DFT results

Formula; Symmetry; Functional; Remark; Result
FeCoAl4O8; F-43m; MACE-MPA-0 (machine-learned potential); not the ground state; V/N 9.9 Å3/atom
TaPt2Pd; Pmmn; LAK; -; computed band gap 0.00 eV